{"compound": "Si3P4", "space_group": "P63/m", "system": "at 1.5 GPa", "method": "PBE0", "calculated minimum vertical band gap [eV]": 1.311}
{"compound": "α-tungstia", "space_group": "P4/ncc, no. 130", "system": "pressure: 8 GPa", "method": "HSE06@PBE", "calculated minimum vertical band gap [eV]": 2.980, "experiment": "WO3 (P21/c) at ambient pressure: smallest direct gap 3.5 eV (direct optical gap, photoelectrochemical)"}